First-principles data

crystal	case	functional	remark	min. d(Hf–Al), adsorbate Hf to surface Al [Å]	min. d(Cl–Ru), adsorbate Cl to surface Ru [Å]	largest change in Hf–Cl bond distance upon adsorption [Å]
HfCl4 adsorbed on the clean RuAl(110) surface	non-dissociative adsorption, θ = 1.00 nm⁻²	r2SCAN+rVV10	at best metastable, as a reacted form is lower in r2SCAN+rVV10	2.57	2.50	0.162